Simulation summary

vdW-DF3-opt1 run on Cu2Si (space group Fm-3m) finished: density of states within about 0.2 eV of the Fermi level = 0.364 states/eV per atom, mean Fermi velocity = 10.72 10⁵ m/s
PBEsol run on Ti3Mg2 (space group R-3m), -0.8% biaxial strain in the (0001) plane finished: density of states within about 0.2 eV of the Fermi level = 1.275 states/eV per atom, spin polarisation near the Fermi level = -0.52 %, largest spin moment on one atom = 0.769 μB, energy relative to the unstrained cell = 1.095 meV/atom, mean in-plane stress, positive in tension = -1.246 GPa
PBEsol run on Pd₂LuSi₂ (space group I4/mmm, no. 139) finished: density of states within about 0.2 eV of the Fermi level = 0.493 states/eV per atom, Drude plasma energy (mean over directions) = 5.504 eV, Drude plasma energy (in the basal plane) = 4.661 eV, Drude plasma energy (along c) = 6.887 eV, resistivity times mean free path, ρλ (mean over directions) = 10.69 10⁻¹⁶ Ω m², resistivity times mean free path, ρλ (in the basal plane) = 13.89 10⁻¹⁶ Ω m²
HSE06 run on CuAuAl₄ (space group I422, no. 97) (remark: doubtful) finished: density of states within about 0.2 eV of the Fermi level = 0.238 states/eV per atom